DFT results

Within LAK on r²SCAN geometries, ZnO (P63mc) with Y on 6.25% of the Zn sites (2.6×10²¹ cm⁻³) (periodic array of neutral dopants, at the undoped r2SCAN lattice, no spin-orbit coupling) (remark: not checked against measurements) is found to have a no. of mobile electrons per dopant atom of 1.
Within DFT (r2SCAN), As-doped 4H-SiC (P6₃mc, 1.56% of Si sites substituted, 7.6×10²⁰ cm⁻³) (dopants: neutral and periodic, site: quasi-cubic, neighbors: 4 C, lattice: undoped r2SCAN, site symmetry: 3m, SOC: off) (remark: not checked against measurements; another form is close in energy, and other methods may prefer it) is found to have a no. of mobile electrons per dopant atom of 1.
Si (Fd-3m) with Te on 1.56% of the Si sites (7.7×10²⁰ cm⁻³) (periodic array of neutral dopants, at the undoped r2SCAN lattice, no spin-orbit coupling) was studied in TASK on r²SCAN geometries (remark: not checked against measurements), where its no. of mobile electrons per dopant atom equals 2.
Sb-doped In2O3 (Ia-3, 9.5×10²⁰ cm⁻³, 3.12% of In sites substituted) (periodic supercell, dopant charge state q = 0, site next to 6 O, undoped r2SCAN cell parameters, site point group -3, SOC not included) was studied in DFT (r2SCAN) (remark: not checked against measurements; another form is close in energy, and other methods may prefer it; one dopant per cell can't show mixed charge states), where its no. of mobile electrons per dopant atom equals 2.
Within LAK on r²SCAN geometries, Si-substituted beta-Ga2O3 (C2/m, Ga-site fraction 1.67%, dopant concentration 6.3×10²⁰ cm⁻³) (periodic neutral impurity centers, 4 O in the first coordination shell, pristine r2SCAN lattice vectors, non-SOC calculation) (remark: not checked against measurements) is found to have a no. of mobile electrons per dopant atom of 1.
Within HSE06 on r²SCAN geometries, InAs (F-43m) at 6.25% Sn occupancy of the In site (1.1×10²¹ Sn atoms per cm³) (periodic dopant array, charge state q = 0, cell fixed to the undoped r2SCAN+rVV10 lattice, no SOC) (remark: not checked against measurements) is found to have a no. of mobile electrons per dopant atom of 1 and a theoretical Eg (undoped host) of 0.377 eV.
Within LAK on r²SCAN geometries, Si3Ge (P-4m2) with As on 1.56% of the Ge sites (1.9×10²⁰ cm⁻³) (ordered alloy, periodic array of neutral dopants, at the undoped r2SCAN lattice, no spin-orbit coupling) (remark: not checked against measurements) is found to have a no. of mobile electrons per dopant atom of 1.
3C-SiC (F-43m) with Bi on 6.25% of the Si sites (3.0×10²¹ cm⁻³) (periodic array of neutral dopants, at the undoped r2SCAN lattice, no spin-orbit coupling) was studied in LAK on r²SCAN geometries (remark: not checked against measurements), where its no. of mobile electrons per dopant atom equals 1.
Within TASK on r²SCAN geometries, 4H-SiC:As (P63mc, [As] = 1.3×10²¹ cm⁻³, 2.78% of Si sites) (dopants: neutral and periodic, site: quasi-cubic, neighbors: 4 C, lattice: undoped r2SCAN, site symmetry: 3m, SOC: off) (remark: not checked against measurements; another form is close in energy, and other methods may prefer it) is found to have a no. of mobile electrons per dopant atom of 1.
Within HSE06 on r²SCAN geometries, InAs (F-43m) with Si on 6.25% of the In sites (1.1×10²¹ cm⁻³) (periodic array of neutral dopants, at the undoped r2SCAN+rVV10 lattice, no spin-orbit coupling) (remark: not checked against measurements) is found to have a no. of mobile electrons per dopant atom of 1 and a theoretical Eg (undoped host) of 0.377 eV.
Within LAK on r²SCAN geometries, R3m InGaZnO4 with Ti substituted for 6.25% of the Ga atoms (7.7×10²⁰ cm⁻³) (crystalline, Ga and Zn in distinct layers, ordered neutral dopants, lattice constants fixed at pristine r2SCAN values, SOC neglected) (remark: not checked against measurements; one dopant per cell can't show mixed charge states) is found to have a no. of mobile electrons per dopant atom of 1.
Ge-substituted beta-Ga2O3 (C2/m, Ga-site fraction 2.5%, dopant concentration 9.5×10²⁰ cm⁻³) (periodic neutral impurity centers of C1h symmetry, 4 O in the first coordination shell, pristine r2SCAN lattice vectors, non-SOC calculation) was studied in DFT (r2SCAN) (remark: not checked against measurements; another form is close in energy, and other methods may prefer it), where its no. of mobile electrons per dopant atom equals 1.
the 3C polytype of SiC (F-43m) with tellurium substituting for 6.25% of the silicon at a dopant density of 3.0×10²¹ cm⁻³ (neutral dopants in a periodic supercell, undoped r2SCAN lattice parameters, without SOC) was studied in HSE06 on r²SCAN geometries (remark: not checked against measurements), where its no. of mobile electrons per dopant atom equals 2 and its theoretical Eg (undoped host) equals 2.223 eV.
SnO2 (P42/mnm) doped on the Sn site at an atomic ratio P/(P+Sn) of 4.17% (1.1×10²¹ cm⁻³) (neutral dopants in a periodic supercell, undoped r2SCAN lattice parameters, without SOC) was studied in LAK on r²SCAN geometries (remark: not checked against measurements), where its no. of mobile electrons per dopant atom equals 1.
Within LAK on r²SCAN geometries, R3m InGaZnO4 with Sn substituted for 6.25% of the In atoms (7.7×10²⁰ cm⁻³) (crystalline, Ga and Zn in distinct layers, ordered neutral dopants, lattice constants fixed at pristine r2SCAN values, SOC neglected) (remark: not checked against measurements) is found to have a no. of mobile electrons per dopant atom of 1.
β-Ga2O3 (C2/m) with Ce on 4.17% of the Ga sites (1.6×10²¹ cm⁻³) (periodic array of neutral dopants, site beside 6 O, at the undoped r2SCAN lattice, site symmetry m, no spin-orbit coupling) was studied in LAK on r²SCAN geometries (remark: not checked against measurements; one dopant per cell can't show mixed charge states; dopant states pin the Fermi level, so the carrier count is an estimate), where its no. of mobile electrons per dopant atom equals 0.10.